DFT results

- hydroxylated α-cristobalite SiO2(101) (single silanols, 4.9 OH/nm²), O atom (in Cl3H3HfO4Ta; bonded to H and Ta; donating an H bond to O) of the adsorbed product of the step Ta-O-H* + HfCl4 → Ta-O-HfCl3* + HCl (earlier: TaCl5 binds at O-H and loses Cl as HCl, then H2O replaces the grafted group's Cl with OH, releasing HCl (four times)), coverage 0.61 per nm²: r2SCAN ΔSCF on r2SCAN+rVV10 geometries (remark: its lab check passed, but had no case like this; the product may have lower forms) O 1s XPS peak position on a binding-energy scale zeroed at the adsorbate-free surface's vacuum level and calibrated with one measured line 537.50 eV, ΔBE(O 1s) vs. the substrate peak -0.47 eV, initial-state O 1s chemical shift referenced to the substrate signal 0.09 eV, O 1s XPS shift due to final-state effects, measured from the substrate's own peak -0.56 eV